DFT results

Crystal, Functional, Ideal work of separation [J/m2], Work of adhesion (capped at twice the metal surface energy) [J/m2], Contact angle θ [deg], Interfacial distance [angstrom]
Ag(001)/TaN-terminated ε-TaN-structured TaN(11−21), r2SCAN+rVV10, 2.02, 2.02, 56.1, 2.17